Simulation summary

Q: What does DFT-PBEsol give for a (100)-oriented Cd2ZnS2Se surface in I-4m2, no. 119 (8.1 Å thick film)?
A: The E_surf is 0.39 J m-2.

Task: estimate the DFT (LDA) result for the (100) surface of NiCu4 in C2/m (3.6 Å film).
Answer: E_surf 2.17 J m-2

Q: What does SevenNet-l3i5 (machine-learned potential) give for a (001)-oriented RhO2 surface in P4_2/mnm, no. 136 (6.2 Å thick film)?
A: The E_surf is 1.58 J m-2.

Task: estimate the DFT-PBE result for a (100)-oriented orthorhombic TiNiSi surface in Pnma, no. 62 (12.2 Å thick film) (remark: doubtful: it includes the strain energy of another functional's geometry).
Answer: E_surf 2.71 J m-2

Task: estimate the MACE-MPA-0 (machine-learned potential) result for a (10-10)-oriented LuS surface in P6_3/mmc, no. 194 (15.7 Å thick film).
Answer: E_surf 0.83 J m-2

Task: estimate the MACE-MPA-0 (machine-learned potential) result for the (10-10) surface of NbMo2 in P-3m1 (3.9 Å film).
Answer: E_surf 2.68 J m-2

Task: estimate the PBEsol+U result for a (11-20)-oriented delafossite PdCoO2 surface in R-3m, no. 166 (8.6 Å thick film) (remark: doubtful: it includes the strain energy of another functional's geometry).
Answer: E_surf 1.82 J m-2

Task: estimate the DFT-PBE result for a (11-20)-oriented MgCd2S2Se surface in P3m1, no. 156 (4.2 Å thick film).
Answer: E_surf 0.31 J m-2